Crystal; Space group; Method; ΔE(VB1–VB2) [eV]
K5GaSn2; #11; DFT-r2SCAN; 0.00